| compound | space group | method | result |
|---|---|---|---|
| AgZnIn2 | R-3m | r²SCAN | L* value 92; a* value 0.00; CIE b* 0.00; C* 0.00 |
| Co3RhS6 | R-3 | HSE06 | calculated band-gap energy 0.40 eV |